R3m-phase InGaZnO4 doped on the Ga site at Ce/(Ce + Ga) = 11.1 at.% (1.4×10²¹ Ce atoms/cm³) (Ga/Zn layer-ordered crystal, periodic neutral dopants, pristine r2SCAN cell, no SOC) was studied in TASK on r2SCAN geometries (remark: not checked against measurements; dopant states pin the Fermi level, so the carrier count is an estimate), where its share of the conduction band edge on Ce equals 10 % and its spin splitting of the conduction band edge (minority minus majority) equals 0.147 eV.